DFT results

tantalum(IV) sulfide (space group R3̄m)
functional: vdW-DF2
average DOS within approximately ±0.2 eV of the Fermi level: 0.650 states/eV per atom
mean magnitude of the group velocity on the Fermi surface: 4.289 10⁵ m/s

Ga₂ZnIr₃ (space group P4/mmm)
functional: N12
average DOS within approximately ±0.2 eV of the Fermi level: 0.187 states/eV per atom

LiRu₃Si₂ (space group P4/mmm)
functional: r2SCAN-L
average DOS within approximately ±0.2 eV of the Fermi level: 0.714 states/eV per atom

GaCo₂Ru (space group Fm3̄m), same cell size and shape as FeCo₂Ga
functional: PBEsol
average DOS within approximately ±0.2 eV of the Fermi level: 0.901 states/eV per atom
mean magnitude of the group velocity on the Fermi surface: 2.575 10⁵ m/s
spin polarization P close to the Fermi level: -31.27 %
highest spin magnetic moment among all atomic sites: 1.388 μB

Zn₃Si (space group Cmmm), same cell size and shape as Cu₃Si
functional: LDA
average DOS within approximately ±0.2 eV of the Fermi level: 0.259 states/eV per atom

MoTiGe₄ (space group C2/m), same cell size and shape as VMoGe₄
functional: r2SCAN
average DOS within approximately ±0.2 eV of the Fermi level: 0.328 states/eV per atom
orientationally averaged unscreened plasma frequency: 4.833 eV
orientationally averaged ρλ figure of merit: 14.28 10⁻¹⁶ Ω m²

ZnAg₂ (space group I4/mmm), (100) in-plane biaxial strain of +1.2%
functional: HSE06
average DOS within approximately ±0.2 eV of the Fermi level: 0.244 states/eV per atom
mean magnitude of the group velocity on the Fermi surface: 13.39 10⁵ m/s
strain energy E_s: 0.986 meV/atom
half-trace of the in-plane stress tensor (compression negative): 0.770 GPa

Ru₃W (space group P6₃/mmc)
functional: HSE06
average DOS within approximately ±0.2 eV of the Fermi level: 0.858 states/eV per atom

Ti6PdPt (space group Pm-3), +2.25% biaxial strain in the (110) plane
functional: r2SCAN
average DOS within approximately ±0.2 eV of the Fermi level: 1.215 states/eV per atom
strain energy E_s: 9.099 meV/atom
half-trace of the in-plane stress tensor (compression negative): 4.025 GPa

Ir₄CaSrGe₄ (space group Cmmm)
functional: r2SCAN
average DOS within approximately ±0.2 eV of the Fermi level: 0.250 states/eV per atom

GaAu₆Hf (space group P4/mmm)
functional: WC
average DOS within approximately ±0.2 eV of the Fermi level: 0.411 states/eV per atom

AlGa₂BSb₄ (space group P3m1), (0001) in-plane biaxial strain of +2%
functional: HSE06
average DOS within approximately ±0.2 eV of the Fermi level: 0.028 states/eV per atom
strain energy E_s: 8.532 meV/atom
half-trace of the in-plane stress tensor (compression negative): 2.533 GPa

NiCo₂Zr₂ (space group Immm)
functional: r2SCAN
average DOS within approximately ±0.2 eV of the Fermi level: 1.111 states/eV per atom

SnMoW (space group I4/mmm)
functional: PBEsol
average DOS within approximately ±0.2 eV of the Fermi level: 0.344 states/eV per atom
Hill-averaged shear modulus G_H: 93.25 GPa
Young's modulus (Voigt–Reuss–Hill average): 235.9 GPa
C11: 330.1 GPa
C12: 85.52 GPa
C13: 102.9 GPa

AlRe₂ (space group I4/mmm)
functional: PBEsol
average DOS within approximately ±0.2 eV of the Fermi level: 0.454 states/eV per atom
orientationally averaged unscreened plasma frequency: 4.876 eV
ab-plane unscreened plasma frequency: 5.108 eV
intraband plasma energy for polarisation parallel to the c axis: 4.375 eV
orientationally averaged ρλ figure of merit: 11.84 10⁻¹⁶ Ω m²
product of resistivity and electron mean free path in the ab plane: 11.14 10⁻¹⁶ Ω m²

Ag₃Sc₂ (space group I4/mmm)
functional: r2SCAN+D3(BJ)-ATM
average DOS within approximately ±0.2 eV of the Fermi level: 0.597 states/eV per atom

CuTi (space group Pmma)
functional: r2SCAN+SOC
average DOS within approximately ±0.2 eV of the Fermi level: 0.718 states/eV per atom
highest spin magnetic moment among all atomic sites: 0.640 μB
largest absolute orbital contribution to an atom's magnetic moment: 0.003 μB

CuMoV₂ (space group P4/mmm)
functional: HSE12s
average DOS within approximately ±0.2 eV of the Fermi level: 0.553 states/eV per atom
mean magnitude of the group velocity on the Fermi surface: 3.923 10⁵ m/s

WCoN₂ (space group P6₃mc)
functional: HSE06
remark: not the ground state
average DOS within approximately ±0.2 eV of the Fermi level: 0.103 states/eV per atom
spin polarization P close to the Fermi level: -37.24 %
highest spin magnetic moment among all atomic sites: 2.376 μB

hexagonal yttrium disilicide, +3.6% uniaxial strain parallel to [11̄00]
functional: HSE06
average DOS within approximately ±0.2 eV of the Fermi level: 0.459 states/eV per atom
mean magnitude of the group velocity on the Fermi surface: 7.350 10⁵ m/s
uniaxial stress (+ tensile, − compressive): -3.913 GPa

RhYC₂ (space group Amm2), -2% uniaxial strain parallel to [010]
functional: LDA+SOC
average DOS within approximately ±0.2 eV of the Fermi level: 0.202 states/eV per atom

InHgSc₂ (space group Fm3̄m)
functional: PBEsol
average DOS within approximately ±0.2 eV of the Fermi level: 0.989 states/eV per atom
mean magnitude of the group velocity on the Fermi surface: 2.361 10⁵ m/s

NbTaV (space group P3m1)
functional: HSE06
average DOS within approximately ±0.2 eV of the Fermi level: 1.153 states/eV per atom
mean magnitude of the group velocity on the Fermi surface: 3.340 10⁵ m/s

MnCuAl2 (space group P4/mmm)
functional: LDA
average DOS within approximately ±0.2 eV of the Fermi level: 0.448 states/eV per atom
mean magnitude of the group velocity on the Fermi surface: 4.825 10⁵ m/s
spin polarization P close to the Fermi level: -3.55 %
highest spin magnetic moment among all atomic sites: 2.371 μB